Ru4Ir4Ni (I4/mmm), (001) surface, 5.6 Å film by PBEsol -> work function φ 5.2 eV
SrAg2In5 (Immm) by r2SCAN -> unit-cell parameter a 4.466 Å, lattice parameter b 8.164 Å, cell parameter along the c axis 11.05 Å, ρ 7.234 g/cm³, average nearest-neighbor distance 2.852 Å, closest atom–atom distance 2.748 Å
Ga₁₂S₄SeTe₅ (P2/m) by vdW-DF2 (remark: doubtful: it includes the strain energy of another functional's geometry) -> ΔE_f -0.2 eV/atom
PdSn₂SrZn(100) surface (P4/nmm), 6.8 Å thick layer by PBEsol (remark: doubtful) -> DOS within ~0.2 eV of E_F 0.645 states/eV per atom